Calculated properties

When Mg2Pt (I4/mcm) (fixed Mg2Ni cell) is calculated with HSE06, the DOS near E_F (about ±0.2 eV) is 0.137 states/eV per atom.
We ran LDA on CuO (P42/mmc) (-2.4% uniaxial strain along [100], other dimensions held) and found that its DOS near E_F (about ±0.2 eV) is 0.559 states/eV per atom, its average v_F is 2.979 10⁵ m/s, its ΔE vs. the undeformed cell is 4.657 meV per atom and its uniaxial normal stress (compression negative) is -6.142 GPa.
We ran r2SCAN+D3(BJ)-ATM on BaSn3Pd (I4mm) and found that its DOS near E_F (about ±0.2 eV) is 0.324 states/eV per atom.
We ran HISS on Si3C (P3m1) and found that its DOS near E_F (about ±0.2 eV) is 0.092 states/eV per atom.